Computed values

| Crystal | Symmetry | Case | Theory | Remark | Result |
|---|---|---|---|---|---|
| hexagonal WMo₂Se₂Te₄ | P6̄m2, no. 187 | Bi_{Te} (site 2 of 2), 1 out of 16 | r2SCAN+rVV10 | - | substitution energy 1.43 eV |
| β-RbCrCl₃ | C2/m, no. 12 | - | PBEsol+DMFT | not the ground state; doubtful: the cells may differ in a second way, such as a distortion that only some of them made, so their differences needn't come from the stated change | calculated band gap 2.00 eV |
| tetragonal Ir₃Rh | I4/mmm, no. 139 | (100) slab, 9.5 Å thin film | DFT (PBEsol) | - | work function 5.55 eV |
| tetragonal CaMnNiP₂ | I4̄m2, no. 119 | (100) slab, 3.8 Å thin film | hybrid DFT (HSE06) | doubtful | work function 3.49 eV |
| cubic ScTaAl₄ | F4̄3m, no. 216 | Sc_{Al}⁰, calculated in a cell of 24 atoms | OFR2 | - | density of states within about 0.4 eV of the Fermi level 0.414 states/eV per atom |
| trigonal Cs₂PtF₆ | P3̄m1, no. 164 | (112̄0) slab, 9.3 Å thin film | TM | - | ionization energy 6.01 eV |
| cubic Ba₄Cu₃O₆Se | Im3̄m, no. 229 | - | LDA+U | - | density of states within about 0.4 eV of the Fermi level 0.165 states/eV per atom |
| Y3Sc5N8 | C2/m | neutral Cu interstitial, 32-atom cell, from the pure elements | SG4 | doubtful: it includes the strain energy of another functional's geometry | defect formation energy 4.01 eV |